First-principles data

- AuBa2O2Br (R-3m): HSE theoretical maximum gap around the Fermi energy 3.550 eV, theoretical energy gap between occupied and unoccupied states 3.550 eV